DFT results

TaSe2, sheet, on the lattice of MoSe2 by GGA-PBEsol -> work function 5.27 eV
HgCdS2 in R3m, no. 160 by MACE-MPA-0 (machine-learned potential) -> formation energy -0.39 eV/atom
MoWSe4 in P-6m2, no. 187, +1.2% biaxial strain parallel to (0001) by GFN1-xTB (tight binding) -> lowest optical phonon at the zone centre (negative if imaginary) 19.26 cm⁻¹
Al4P2AsSb in Cm, -1.5% uniaxial strain along [010] by PBE+D3 (remark: doubtful) -> mean electron effective mass 0.33 m_e
HgCd3S3Se in P3m1 by GGA-PBEsol -> volume 25.8 Å³/atom
cubic CsSnBr3 in Pm-3m, -2% uniaxial strain along [110] by HSE06@PBE -> computed band gap 1.18 eV
SrCaTiO4 in I4mm, -1% biaxial strain in the (001) plane by SevenNet-0 (machine-learned potential) -> volume 13.2 Å³/atom
B4 zinc oxide, at the lattice parameters of MgO by GGA-PBEsol -> mean distance to the nearest neighbour 1.977 Å, mean distance from the Zn site to its 4 nearest neighbours 1.979 Å
ZnEuSi in Immm, no. 71 by GGA-PBEsol -> computed band gap 0.00 eV
Zr2Au in I4/mmm, no. 139, at the lattice parameters of CuZr2 by DFT-LDA (remark: doubtful) -> density of states within about 0.2 eV of the Fermi level 0.512 states/eV per atom
GaAlHgS4 in P2, no. 3, shear strain of +3% between the [010] and [100] directions by GGA-PBEsol (remark: doubtful) -> hole mass (harmonic mean over directions) 0.493 m_e
NiPdGe2 in Pmc21, no. 26 by DFT-LDA -> formation energy -0.44 eV/atom